First-principles data

Compound; System; Method; Remark; O K-edge onset energy (σ = 0.25 Mb) [eV]; O K-edge absorption centroid position in the 528–548 eV window [eV]; O K-edge XAS peak position (1st of 2 peaks) [eV]; Energy of the 2nd of 2 peaks in the O K-edge XANES [eV]
low-density non-crystalline InGaZnO₄ (mass density 5.53 g/cm³); "O atom (of a hydroxyl; neighbours In at 2.09 Å (which has 5 O), In at 2.14 Å (6 O), In at 2.52 Å (7 O); H at 0.996 Å; 1.0 Å from the defect) at interstitial H (charge +1; as a hydroxyl; nearest metals Zn at 2.5 Å, In at 2.6 Å, In at 2.6 Å, In at 2.7 Å and Ga at 2.9 Å), 1 eV broadening, energy scale calibrated to ZnO's measured peak"; r²SCAN with a full core hole; "such values missed their lab check; a learned potential made the glass"; 532.81; 539.62; 534.1; 539.9